Within PBEsol+DMFT, Sr₃MgCo₂O₆ [C2] (remark: not the ground state) is found to have a largest long-lived d-shell local moment in the paramagnetic state of 2.832 μB and a largest instantaneous d-shell moment m_inst of 2.865 μB.